First-principles data

Task: estimate the DFT (LDA) result for SrO₂ (strontium peroxide) (C2/c, monoclinic).
Answer: calculated energy gap 3.07 eV

Task: estimate the DFT-r2SCAN result for Nb₃Si₅As (C2, monoclinic).
Answer: average volume per atom 14.8 Å³ per atom

Task: estimate the DFT-r2SCAN result for CaLu2O4 (Cmcm).
Answer: CBM effective mass 0.71 m_e

Q: What does PET-OMAD-S (machine-learned potential) give for HgCd₃S₃Se (R3m, rhombohedral)?
A: The average volume per atom is 25.7 Å³ per atom.

Q: What does r2SCAN+D3(BJ) give for K2NaVO8 (I-42m)?
A: The total (electronic + ionic) dielectric constant is 12.2.

Q: What does DFT (LDA) give for A15 V₃Ir (Pm-3n, cubic)?
A: The average DOS within approximately ±0.2 eV of the Fermi level is 0.668 states/eV per atom.

Task: estimate the BEEF-vdW result for In₄GaPAs₄ (R3m, rhombohedral).
Answer: E_form -0.23 eV/atom

Q: What does HISS give for Ti5Ir3 (P4/mmm)?
A: The calculated energy gap is 0.00 eV.